Calculated properties

N1 Ti1 [Fm-3m, No. 225], W diffusion by exchange with a vacancy, substitutional on the Ti site, paired with a Ti vacancy, chemical potentials limited by the elemental phases or spontaneous vacancy formation, competing compounds neglected | r2SCAN (remark: this method missed its lab check; diffusion in real samples may be far faster) | activation energy of diffusion with equilibrium vacancies (Ti-rich) 6.37 eV | activation energy of diffusion with equilibrium vacancies (N-rich) 4.16 eV
C1 Ta1 [Fm-3m, No. 225], Ni diffusion by exchange with a vacancy, substitutional on the C site, paired with a C vacancy, chemical potentials limited by the elemental phases or spontaneous vacancy formation, competing compounds neglected | PBEsol on r2SCAN geometries (remark: the same calculation in r2SCAN missed its lab check; diffusion in real samples may be far faster) | activation energy of diffusion with equilibrium vacancies (Ta-rich) 2.70 eV | activation energy of diffusion with equilibrium vacancies (C-rich) 3.13 eV
Si2 Ti1 [Fddd, No. 70], Ge diffusion by exchange with a vacancy, substitutional on the Si site, paired with a Si vacancy, a < b < c setting, chemical potentials limited by the elemental phases or spontaneous vacancy formation, competing compounds neglected | PBEsol on r2SCAN geometries (remark: the same calculation in r2SCAN missed its lab check; diffusion in real samples may be far faster) | activation energy of diffusion with equilibrium vacancies (Ti-rich) 2.43 eV | activation energy of diffusion with equilibrium vacancies (Si-rich) 3.43 eV
N1 Ti2 [P4_2/mnm, No. 136], Ge diffusion by exchange with a vacancy, substitutional on the Ti site, paired with a Ti vacancy, chemical potentials limited by the elemental phases or spontaneous vacancy formation, competing compounds neglected | r2SCAN (remark: this method missed its lab check; diffusion in real samples may be far faster) | activation energy of diffusion with equilibrium vacancies (Ti-rich) 5.28 eV | activation energy of diffusion with equilibrium vacancies (N-rich) 3.07 eV